Simulation summary

Calculations on ordered Hf$_{0.5}$Ti$_{0.5}$N (space group P4/mmm, #123) with r2SCAN yield an a of 3.111 Å, a lattice constant c of 4.396 Å, a volumetric mass density of 9.928 g cm⁻³, a mean nearest-neighbour distance of 2.198 Å, a shortest Hf–neighbor distance in the first coordination shell of 2.198 Å and a maximum first-shell Hf–neighbour separation r$_{max}$ of 2.200 Å.
With PBEsol, we obtain for HfTa2C3 (space group P-3m1) (-0.5% uniaxial strain along [1-100]) an a of 3.166 Å, a lattice constant c of 7.788 Å, a volumetric mass density of 14.11 g cm⁻³, a mean nearest-neighbour distance of 2.232 Å, a shortest Hf–neighbor distance in the first coordination shell of 2.276 Å and a maximum first-shell Hf–neighbour separation r$_{max}$ of 2.281 Å.
Calculations on Sc$_{4}$O$_{3}$S$_{3}$ (space group P2/m, #10) with r2SCAN yield an a of 6.333 Å, a lattice parameter b of 3.348 Å, a lattice constant c of 7.619 Å, a volumetric mass density of 3.418 g cm⁻³, a mean nearest-neighbour distance of 2.247 Å and an angle β between the conventional lattice vectors a and c of 103.0 degrees.
With PBE, we obtain for La$_{3}$Ni$_{5}$Ge (space group Imma, #74) an a of 7.128 Å, a lattice parameter b of 12.80 Å and a lattice constant c of 7.315 Å.
Calculations on Co$_{6}$GeSi$_{5}$ (space group Pmm2, #25) (-2.25% uniaxial strain along [001]) with PBEsol yield an a of 2.748 Å, a lattice parameter b of 3.433 Å, a lattice constant c of 14.01 Å, a volumetric mass density of 7.118 g cm⁻³, a mean nearest-neighbour distance of 2.311 Å and a shortest Ge–neighbor distance in the first coordination shell of 2.361 Å.
Calculations on ordered Sn$_{0.4}$Si$_{0.6}$C (space group P3m1, #156) with PBE yield an a of 3.298 Å, a lattice constant c of 13.59 Å, a volumetric mass density of 4.952 g cm⁻³ and a mean nearest-neighbour distance of 1.963 Å.
Calculations on BaSnZr$_{2}$O$_{6}$ (space group P4/mmm, #123) (at 4 GPa) with PBEsol yield an a of 4.131 Å, a lattice constant c of 8.255 Å, a volumetric mass density of 6.301 g cm⁻³ and a mean nearest-neighbour distance of 2.229 Å.
With PBEsol, we obtain for VMoSi (space group P$\bar{6}$2m, #189) (at 3 GPa) an a of 6.770 Å, a lattice constant c of 3.098 Å, a volumetric mass density of 7.088 g cm⁻³, a mean nearest-neighbour distance of 2.480 Å and a mean distance between the vanadium site and the 11 closest atoms of 2.717 Å.
Calculations on CdZnGeO$_{4}$ (space group Imma, #74) (+0.5% biaxial strain in the (010) plane) with PBEsol yield an a of 6.013 Å, a lattice parameter b of 6.048 Å, a lattice constant c of 8.943 Å, a volumetric mass density of 6.421 g cm⁻³, a mean nearest-neighbour distance of 1.969 Å and a shortest O–neighbor distance in the first coordination shell of 1.881 Å.
With LDA, we obtain for Zn₂AsBr (space group P3m1, No. 156) ((11-20) biaxial strain, ε = +1.5%) an a of 4.087 Å, a lattice constant c of 6.764 Å, a volumetric mass density of 4.913 g cm⁻³, a mean nearest-neighbour distance of 2.407 Å, a shortest Br–neighbor distance in the first coordination shell of 2.619 Å and a maximum first-shell Br–neighbour separation r$_{max}$ of 3.023 Å.
Calculations on WMo2S6 (space group Cm) (+3% biaxial strain in the (001) plane) with PBE+D3(BJ) yield an a of 5.628 Å, a lattice parameter b of 9.748 Å, a lattice constant c of 6.195 Å, a volumetric mass density of 5.824 g cm⁻³, a mean nearest-neighbour distance of 2.421 Å and a shortest W–neighbor distance in the first coordination shell of 2.419 Å.
Calculations on LaNbS$_{4}$ (space group I$\bar{4}$m2, #119) (at 3 GPa) with PBEsol yield an a of 5.024 Å, a lattice constant c of 12.25 Å, a volumetric mass density of 3.869 g cm⁻³, a mean nearest-neighbour distance of 2.447 Å and a mean distance between the lanthanum site and the 6 closest atoms of 2.722 Å.
Calculations on rock-salt YS (space group Fm$\bar{3}$m, #225) with PBEsol yield an a of 5.458 Å, a volumetric mass density of 4.942 g cm⁻³, a mean nearest-neighbour distance of 2.729 Å, a shortest S–neighbor distance in the first coordination shell of 2.729 Å and a maximum first-shell S–neighbour separation r$_{max}$ of 2.729 Å. As measured, it has a = 5.47 Å (NaCl type, at 1:1 composition, vacancies on both sublattices) and a density of 4.92 g/cm³ (cubic).
With PBEsol, we obtain for Cs2AgBiBr6 (space group Fm-3m) an a of 11.19 Å, a volumetric mass density of 5.038 g cm⁻³ and a mean nearest-neighbour distance of 3.002 Å. Experiment gives Cs2AgBiBr6 (Fm-3m) a = 11.25 Å (cubic double perovskite, single crystal, 298 K).
Calculations on SiWO$_{5}$ (space group I4mm, #107) (at 10 GPa) with PBEsol yield an a of 4.884 Å, a lattice constant c of 8.196 Å, a volumetric mass density of 4.959 g cm⁻³, a mean nearest-neighbour distance of 1.689 Å, a shortest Si–neighbor distance in the first coordination shell of 1.664 Å and a maximum first-shell Si–neighbour separation r$_{max}$ of 1.687 Å.
With rev-vdW-DF2, we obtain for InB$_{3}$N$_{4}$ (space group Imm2, #44) (at 3 GPa) an a of 2.684 Å, a lattice parameter b of 11.65 Å, a lattice constant c of 5.127 Å, a volumetric mass density of 4.210 g cm⁻³, a mean nearest-neighbour distance of 1.526 Å and a mean distance between the indium site and the 3 closest atoms of 1.887 Å.